First-principles data

PBE gives a sheet of SnGeSb4Se8 (remark: doubtful) a VBM depth below vacuum of 5.4 eV.
PBEsol predicts that the (11-20) surface of In2AsSb (R3m) (8.9 Å film) has a VBM depth below vacuum of 4.7 eV.
PBEsol gives the (100) surface of θ-Al2O3 (C2/m) (17.2 Å film) a VBM depth below vacuum of 6.9 eV.
optB88-vdW gives a (11-20)-oriented surface of rhombohedral ordered In0.4Ga0.6As (R3m, #160) (4.1 Å film) a VBM depth below vacuum of 5.2 eV.
rev-vdW-DF2 gives a sheet of rhombohedral Bi2Te3 (R-3m) (1 layer) a VBM depth below vacuum of 5.6 eV. In experiments on Bi2Te3 (R-3m), the ionisation energy is 5.3 eV (photoemission threshold).
SCAN predicts that a (11-20)-oriented surface of rhombohedral AlGaMgO4 (R3m, #160) (4.8 Å film) has a VBM depth below vacuum of 6.8 eV.
PBE+D3(BJ) predicts that a 2D sheet of monoclinic AlCl3 (C2/m, #12) (3 layers) has a VBM depth below vacuum of 7.8 eV.
PBEsol+D3 gives a 2D sheet of monoclinic Bi2Sb2Se3Te3 (C2/m, #12) (2 layers) a VBM depth below vacuum of 5.1 eV.
optB88-vdW predicts that a 2D sheet of rhombohedral ScSbSTe2 (R3m, #160) (2 layers) (remark: doubtful) has a VBM depth below vacuum of 3.4 eV.
HSE06@PBE gives a (11-20)-oriented surface of rhombohedral K4ZnP2 (R-3m, #166) (11.3 Å film) a VBM depth below vacuum of 3.1 eV.
PBEsol gives a (11-20)-oriented surface of rhombohedral ZnSnAsSb (R3m, #160) (4.3 Å film) a VBM depth below vacuum of 4.9 eV.
r²SCAN predicts that a (0001)-oriented surface of hexagonal K3P (P6_3/mmc, #194) (10.1 Å film) has a VBM depth below vacuum of 2.1 eV.
optB88-vdW predicts that a 2D sheet of monoclinic Bi3SbSeTe5 (Cm, #8) (2 layers) (remark: doubtful) has a VBM depth below vacuum of 4.9 eV.
PBEsol+D3(BJ) gives a (110) film of LiZnP (about 8 Å thick) a VBM depth below vacuum of 4.0 eV.
WC predicts that a (010) film of InGaN2 (about 12 Å thick (on the ordered crystal's own axes), with Y for the outermost In) has a VBM depth below vacuum of 3.0 eV.
HSE06 gives a 2D sheet of rhombohedral BiSbSeTe2 (R3m, #160) (2 layers) (remark: doubtful) a VBM depth below vacuum of 5.7 eV.
HSEsol gives the (010) surface of Cd3Zn2S5 (Cm) (4.0 Å film) a VBM depth below vacuum of 6.7 eV.
PBEsol predicts that a (11-20)-oriented surface of trigonal Ge5Si2C (P3m1, #156) (3.8 Å film) has a VBM depth below vacuum of 5.0 eV.
PBEsol predicts that a (010)-oriented surface of monoclinic ordered Zr0.5Ti0.5O2 (Pc, #7) (9.9 Å film) has a VBM depth below vacuum of 7.6 eV.
PBEsol gives a (100)-oriented surface of tetragonal BVS4 (I-4, #82) (10.1 Å film) a VBM depth below vacuum of 5.3 eV.
PBE gives a thin (11-20)-oriented layer of MgSnCTe (about 8 Å thick (on the ordered crystal's own axes), with S for the outermost Te) a VBM depth below vacuum of 4.4 eV.
PBE predicts that an arsenic substitutional in a sheet of C (1 in 32) (remark: doubtful) has a VBM depth below vacuum of 4.3 eV.
PBE predicts that a (11-20)-oriented surface of rhombohedral ordered Mg0.5Zn0.5Se (R3m, #160) (12.4 Å film) has a VBM depth below vacuum of 5.9 eV.
r2SCAN+D3(BJ) predicts that a 2D sheet of monoclinic ordered In0.5Ga0.5Se (Cm, #8) (1 layer) (remark: doubtful) has a VBM depth below vacuum of 5.5 eV.